First-principles data

CaThCl6 (R-3) / DFT-HSE06 / calculated lowest direct bandgap: 6.51 eV / calculated band gap with SOC: 6.35 eV / calculated lowest direct bandgap including spin-orbit interaction: 6.48 eV
KSrMnCl5 (C2/c) / DFT-HSE06 / calculated lowest direct bandgap: 5.60 eV
MnW3(PO4)6 (R3) / DFT-HSE06 / calculated lowest direct bandgap: 1.32 eV
LiRa2IO6 (Fm-3m) / DFT-HSE06 / calculated lowest direct bandgap: 4.00 eV / calculated band gap with SOC: 4.00 eV / calculated lowest direct bandgap including spin-orbit interaction: 4.00 eV